Computed values

crystal & system & functional & remark & result \\
\hline
a-Si₃N₄ surface bearing 4.3 NH₂ groups and 4.3 NH groups per nm² & GeCl4 adsorbed, 1.16 nm² slab cell, gas phase at 10 Pa & transition-state theory on optB88-vdW//r2SCAN+rVV10 & not checked against measurements; includes a surface proton's move; one patch of a glass that a learned potential made; the slab has a lower form & log10(equilibrium coverage) of the molecularly adsorbed species at 250 °C, as a fraction of sites and with reactions neglected -2.6 \\
pristine W(110) & tetrakis(dimethylamido)hafnium adsorbed on a full inhibitor layer of methoxytrimethylsilane (bound by SiMe3(OMe) → SiC4H11O* + ½ H2; 2.7 per nm²), 1.48 nm² slab cell, gas phase at 10 Pa & transition-state theory on optB88-vdW//r2SCAN+rVV10 & not checked against measurements; with estimated vibrations & log10(equilibrium coverage) of the molecularly adsorbed species at 250 °C, as a fraction of sites and with reactions neglected -8.4 \\
α-cristobalite SiO2(101) with 4.9 Si-H per nm² & MoCl5 adsorbed, 1.63 nm² cell, gas at 10 Pa & transition-state theory on rev-vdW-DF2//r2SCAN+rVV10 & not checked against measurements & log10(equilibrium coverage) of the molecularly adsorbed species at 250 °C, as a fraction of sites and with reactions neglected -9.8 \\
pristine Cu(111) & HfI4 adsorbed on a full inhibitor layer of 3-hexyne (bound by hexyne → C6H9* + ½ H2; 2.7 per nm²), less one molecule per cell,, 1.48 nm² slab cell, gas phase at 10 Pa & transition-state theory on optB88-vdW//r2SCAN+rVV10 & not checked against measurements; the inhibitors move aside, over an unknown barrier; with estimated vibrations & log10(equilibrium coverage) of the molecularly adsorbed species at 250 °C, as a fraction of sites and with reactions neglected 0.0 \\
TiN (100), bare & MoO2Cl2 adsorbed on a full inhibitor layer of 1,3-dimethylimidazol-2-ylidene (bound by IMe → C5H7N2* + ½ H2; 3.4 per nm²), less one molecule per cell,, 1.78 nm² slab cell, gas phase at 10 Pa & transition-state theory on r2SCAN+rVV10 & not checked against measurements; its electronic state is in doubt; with estimated vibrations & log10(equilibrium coverage) of the molecularly adsorbed species at 400 °C, as a fraction of sites and with reactions neglected 0.0 \\
amorphous WO₃, OH coverage 4.1 nm⁻² (native WOx model) & tricarbonyl(trimethylenemethane)ruthenium adsorbed on a full inhibitor layer of (dimethylamino)trimethylsilane (bound by SiMe3(NMe2) + H* → SiC3H9* + C2H7N; 2.7 per nm²), less one molecule per cell,, 1.46 nm² slab cell, gas phase at 10 Pa & transition-state theory on rev-vdW-DF2//r2SCAN+rVV10 & not checked against measurements; one patch of a glass that a learned potential made; with estimated vibrations & log10(equilibrium coverage) of the molecularly adsorbed species at 250 °C, as a fraction of sites and with reactions neglected -8.3 \\
pristine Ru(0001) & tricarbonyl(trimethylenemethane)ruthenium adsorbed on a full inhibitor layer of hexanethiol (bound by HexSH → C6H13S* + ½ H2; 5.7 per nm²), 1.57 nm² slab cell, gas phase at 10 Pa & transition-state theory on rev-vdW-DF2//r2SCAN+rVV10 & not checked against measurements; with estimated vibrations & log10(equilibrium coverage) of the molecularly adsorbed species at 250 °C, as a fraction of sites and with reactions neglected -12.1 \\
AlN(0001) with 0.75 ML NH₂ and 0.25 ML NH₃ on the surface Al atoms, after the reaction N-H* + MoO₂Cl₂ → N-MoO₂Cl* + HCl & H2 adsorbed, 1.00 nm² slab cell, gas phase at 10 Pa & transition-state theory on optB88-vdW//r2SCAN+rVV10 & not checked against measurements; the polar slab has an unscreened field; the precursor's own reaction is doubtful; the reference surface relaxed to a lower form & log10(equilibrium coverage) of the molecularly adsorbed species at 250 °C, as a fraction of sites and with reactions neglected -7.1 \\
a-HfO₂ (6.7 OH/nm²) & tetrakis(dimethylamido)zirconium adsorbed, 1.19 nm² slab cell, gas phase at 10 Pa & transition-state theory on rev-vdW-DF2//r2SCAN+rVV10 & not checked against measurements; one patch of a glass that a learned potential made & log10(equilibrium coverage) of the molecularly adsorbed species at 250 °C, as a fraction of sites and with reactions neglected -8.3 \\
a-Al₂O₃ (7.2 OH/nm²) & Mo(CO)6 adsorbed on a full inhibitor layer of isopropanol (bound by iPrOH + OH* → C3H7O* + H2O; 3.6 per nm²), 1.11 nm² slab cell, gas phase at 10 Pa & transition-state theory on r2SCAN+rVV10 & not checked against measurements; one patch of a glass that a learned potential made; the slab has a lower form; with estimated vibrations & log10(equilibrium coverage) of the molecularly adsorbed species at 250 °C, as a fraction of sites and with reactions neglected -8.5 \\
bare cubic TaN(100), distorted & MoO2Cl2 adsorbed, 1.54 nm² cell, gas at 10 Pa & transition-state theory on rev-vdW-DF2//r2SCAN+rVV10 & not checked against measurements; its electronic state is in doubt; the ideal slab's distortion is peculiar to this cell & log10(equilibrium coverage) of the molecularly adsorbed species at 250 °C, as a fraction of sites and with reactions neglected 0.0 \\
a-InGaZnO₄ (6.9 OH/nm²) & tricarbonyl(trimethylenemethane)ruthenium adsorbed on a full inhibitor layer of (dimethylamino)trimethylsilane (bound by SiMe3(NMe2) + H* → SiC3H9* + C2H7N; 3.4 per nm²), 1.16 nm² slab cell, gas phase at 10 Pa & transition-state theory on HSE06-D3(BJ)//r2SCAN+rVV10 & not checked against measurements; one patch of a glass that a learned potential made; the slab has a lower form; with estimated vibrations & log10(equilibrium coverage) of the molecularly adsorbed species at 250 °C, as a fraction of sites and with reactions neglected -10.1 \\
model native oxide of Cu: Cu₂O(100), bridging OH coverage 5.6 per nm² & HfCl4 adsorbed on a full inhibitor layer of (dimethylamino)trimethylsilane (bound by SiMe3(NMe2) + H* → SiC3H9* + C2H7N; 2.8 per nm²), 1.43 nm² slab cell, gas phase at 10 Pa & transition-state theory on optB88-vdW//r2SCAN+rVV10 & not checked against measurements; with estimated vibrations & log10(equilibrium coverage) of the molecularly adsorbed species at 250 °C, as a fraction of sites and with reactions neglected -8.8 \\
a-Ta₂O₅ (4.7 OH/nm²) & bis(dimethylamino)dimethylsilane adsorbed, 1.27 nm² slab cell, gas phase at 10 Pa & transition-state theory on HSE06-D3(BJ)//r2SCAN+rVV10 & not checked against measurements; one patch of a glass that a learned potential made; the slab has a lower form & log10(equilibrium coverage) of the molecularly adsorbed species at 250 °C, as a fraction of sites and with reactions neglected -2.3 \\